[DFT (r2SCAN)] melt-quenched SiO2 thin film on bcc Mo(110), 40 atoms/nm² layer, averaged over 2 samples, 112 Å² surface cell (remark: a learned potential made the layer): mean Mo-O bond length between added atoms and substrate = 2.20 angstrom, mean Mo-Si bond length between added atoms and substrate = 2.73 angstrom